Formula; Method; Remark; Energy of the Si_W–V_W pair relative to the most stable Si state there [eV]
GB diffusion of Si in bcc W (along the Σ5(210)[001] STGB); DFT-PBEsol; "the same calculation in r2SCAN missed its lab check; may depend on the cell's width"; 1.44